Simulation summary

Compound, Symmetry, System, Method, Remark, Result
quartz (silica), P3221, "cadmium at the silicon position, 1 in 18", LAK, doubtful: it includes the strain energy of another functional's geometry, ΔE_sub 11.3 eV
KHI2(1 0 0) surface, I4/mcm, 3.9 Å film, HSE12s, -, calculated band gap 5.0 eV
IrMnTaTi, -, "(110) surface slab, about 9 Å thick", DFT (PBEsol), -, work function φ 4.6 eV
GaCuPd(1 0 0) surface, I4mm, 7.7 Å film, DFT-LDA, -, work function φ 4.8 eV
beta-Si3N4, P63/m, "Nb substituting for Si, 16.7% Nb", r2SCAN meta-GGA, "doubtful: differences from other cells or methods may come from unequal k-meshes, smearings or other settings", max. atomic spin moment ms 0.102 μB
AlPt4La2Ge3, P-4m2, "neutral platinum vacancy (site 3 of 3), 30-atom cell, from the pure elements", r2SCAN+SOC, doubtful: it includes the strain energy of another functional's geometry, ΔEf 2.9 eV
RhCuLaGe2(1 0 0) surface, I-4m2, 4.2 Å film, HSE03, -, density of electronic states g(E) within roughly 0.2 eV on either side of the Fermi level 0.327 states/eV per atom
Ga4PdRh3La2, C222, -, DFT (PBEsol), -, density of electronic states g(E) within roughly 0.4 eV on either side of the Fermi level 0.642 states/eV per atom